Computed values

Calculations on the recoil ejection of Mo from the surface of monolayer MoS$_2$ containing Cl_S substitutional defects at 2.9 nm⁻² (kick along the outward normal to the Mo atom, which has 4 Mo-S and 2 Mo-Cl bonds to the surface and lies 1.90 Å below the highest atom, 1.40 nm² cell at 0 K) with RPBE on r²SCAN geometries (remark: not checked against measurements) yield an energy to remove a neutral Mo atom to infinity without relaxation of 8.49 eV. Calculations on a free-standing 0.96 nm diameter [110] nanowire of Al3Zr [I4/mmm] (D023 structure, 24 atoms per repeat, as Al18Zr6) with DFT (r2SCAN) (remark: this method missed its lab check on elements' work functions; magnetic here, unlike the bulk, perhaps spuriously) yield a workfunction ϕ of 4.05 eV. Calculations on the reaction Si-O + NH3 → Si-NH2 + H-O of one molecule with one Si-O bond in HfSiO$_4$ in non-crystalline form (at one 1.59 Å bond picked for a low product, with the attacked Si bonded to 4 O, and the leaving O to 1 Si and 1 Hf at an angle of 103° to the bond, with the molecule beside it, before it reacts) with r²SCAN+rVV10 (remark: a learned potential made the glass) yield a Bader effective charge of the Si being attacked of 3.23 e, a Bader charge q(O) of the leaving atom of -1.42 e, an atoms-in-molecules (AIM) net charge of the molecule's nitrogen of -1.37 e and a transferred-H Bader charge of 0.48 e. With HSE06 (partly with r²SCAN force constants) + T-matrix and Boltzmann transport, we obtain for Li on In's site in bixbyite In2O3 [Ia-3] (C2-symmetric In site, charge +1, 1 unpaired electron, no free-carrier scattering) (remark: the same calculation in r2SCAN missed its lab check on dopants that give free carriers; the defect's scattering is probably a little low; leaves out scattering by the defect's spin or reorientation; rough, as an atom is too loosely held to be harmonic) a defect concentration at which κ$_{latt}$(300 K) is 10% below its defect-free value of 3.5e+19 per cm³ and a defect concentration at which κ$_{latt}$(300 K) is 50% below its defect-free value of 6.1e+20 per cm³. Calculations on the reaction O-AlMe(OiPr)* + N2O → O-Al(OMe)(OiPr)* + N2 (oxidant's insertion; following O-H* + AlMe2(OiPr) → O-AlMe(OiPr)* + CH4; the grafted Al is bonded to one O and one OH of the surface) on OH-terminated α-cristobalite SiO$_2$(101) with 4.9 OH nm⁻² as single silanols (1.63 nm² cell) with r²SCAN+rVV10 (remark: not checked against measurements) yield an E(pre-reaction complex) − E(surface) − E(gas-phase reactant) of -0.30 eV, an energy of the separated products relative to the separated reactants of -3.11 eV, an E(adsorbed products before desorption) − E(separated reactants) of -3.26 eV and an energy change on desorption of the product molecule (adsorbed → gas) of 0.15 eV. With hybrid DFT (HSE06), we obtain for interstitial Ag in BN [F-43m] (in the lowest form on its migration path) (remark: not checked against measurements) an Ω$_{rel}$ at q = 0 of 23.9 Å³. With DFT-PBEsol, we obtain for polar o-HfO$_2$ co-doped on the cation sublattice with Sc (3.12%) and V (3.12%) (stress-free, one quasi-random Hf30ScVO64 cell) a mean strain-clamped static permittivity, electronic plus ionic of 25.6, a static dielectric constant for E ∥ a (long axis), clamped cell of 24.1, a κ along b (static, fixed strain) of 26.8 and a static dielectric tensor component ε$_{33}$ at fixed strain, with 3 along the polar axis c of 25.9. Calculations on aqueous HF etching of the Si–Si bond in SiH$_2$(NH$_2$)-SiH$_3$, a cluster model of Si-rich nitride (3 further explicit waters, etchant at 1 mol/L, an alternative to the lowest path found, associative path) with ωB97M-V/C-PCM//B3LYP-D4 (remark: this method missed its lab check; rough, as a constrained structure stands in for a saddle) yield a Gibbs free energy of activation ΔG‡ at 25 °C for the greatest climb from the reactants or any previously reached minimum of 111.2 kJ/mol. Calculations on an O atom (bonded to 2 In, 1 Ga and 1 Zn; 3.03 Å from the defect) at an O vacancy holding two H (charge +2; as one H on metal and a hydroxyl; the missing O was bonded to 4 In; nearest metals In at 2.1 Å, In at 2.3 Å, In at 2.5 Å, In at 2.6 Å and Ga at 3.3 Å) in amorphous InGaZnO_x (In/Ga/Zn molar ratio 4/1/1) with HSE06 on r²SCAN geometries (remark: such values missed their lab check; a learned potential made the glass; the sign means little, as η is near 1) yield a C_Q(¹⁷O) of -3.57 MHz. Calculations on Mg diffusion along the coincidence interface of Cu(111) with N-terminated WC-type TaN(0001) (matched at 4:3 surface cells, rotated by 30°, TaN strained by -0.6% and -0.6%) with DFT (r2SCAN) (remark: this method missed its lab check; an idealized interface) yield a segregation energy from the energetically most favorable site in bulk copper (negative if exothermic) of -1.15 eV. Calculations on the etch step (*Si)2(*SiBr)SiBr + Br(g) → (*Si)2SiBr2 + *SiBr• (Br• breaking the Si-Si dimer bond) on Si(100)-(2×1) passivated with one Br per dimer atom (two per dimer) (1.18 nm² cell) with RPBE//r²SCAN+rVV10 (remark: not checked against measurements; the product isn't quite the equation's; without the halogen atom's spin-orbit coupling) yield a reaction energy from the separated reactants to the product, at the best site found of 0.64 eV. Calculations on F⁻-mediated splitting of SiF$_3$-N(CH$_3$)SiH$_3$ (SiCN model cluster) at its Si–N bond under aqueous conditions (3 further explicit waters, etchant at 1 mol/L, associative path) with LC-ωPBE-D3(BJ)/SMD//B3LYP-D4 (remark: this method missed its lab check; the change with temperature is unreliable; ωB97M-V's Si-N barriers are far below those from measured etch rates) yield a lg(k/s⁻¹) per bond from Eyring theory at 80 °C and c(etchant) = 1 mol/L of 5.6. With r²SCAN + transition-state theory with a kT/h prefactor, we obtain for O-vacancy defect near the interface of an amorphous La$_2$O$_3$ film on amorphous HfO$_2$ (0.5 Å into the amorphous La2O3 from interface 1, total charge +2, reaction: among the atoms of H in the O vacancy + H on a nearby anion, a step that breaks La-O, La-O, La-O, La-O, La-H, Hf-O, Hf-H and O-H and forms La-H, La-O, La-O, La-O, La-H, La-H, O-H, Hf-O and Hf-H) (remark: one path at one site in one model; a more direct path may be much lower; may include a change elsewhere in the stack; not checked against measurements) a log10 k$_r$ (s⁻¹, ZPE-corrected, T = 125 °C) of 1.5 and a log10 k$_r$ (s⁻¹, ZPE-corrected, T = 400 °C) of 6.4. Calculations on a (001)-oriented ferroelectric BaTiO$_3$ film (P4mm) sandwiched between short-circuited cobalt-terminated CoAl(001) electrodes (17 cation planes thick, ending in BaO, CsCl-type CoAl strained to fit the film, abrupt single-domain model) with PBEsol in Quantum ESPRESSO on r²SCAN+rVV10 geometries (remark: not checked against measurements; sensitive to spin; carriers spilled into the film in r2SCAN+rVV10, so barriers and fields reflect a pinned band edge, not the interface) yield an out-of-plane E-field in the film (negative if depolarizing) of -1.8 MV/cm. Calculations on an O atom (bonded to 2 Si at 1.64 to 1.67 Å with an angle of 141°; 2.6 Å from the defect's centre; 0.4 Å into the Si from the interface) at a Si vacancy (charge -1; spin moment 1 μB; 2.9 Å into the Si from the interface) in a stack of SiO$_2$ on (110) silicon with r²SCAN ΔSCF on HSE06 geometries (remark: atoms' shifts narrowly missed their lab check; one small model of the interface; the mean of any spin-split line; includes this model's interface dipole) yield an O 1s CLS vs. mean BE inside defect-free a-SiO$_2$ of -1.37 eV. Calculations on non-polar orthorhombic (Pbcn) HfO2 with Sc on 9.38% of the cation sites and P on 9.38% of the cation sites (stress-free, one quasi-random Hf26Sc3P3O64 cell) with HSE06 on r²SCAN+rVV10 geometries (remark: not checked against measurements) yield a total energy relative to the ferroelectric orthorhombic phase (Pca21) of 39.0 meV per formula unit.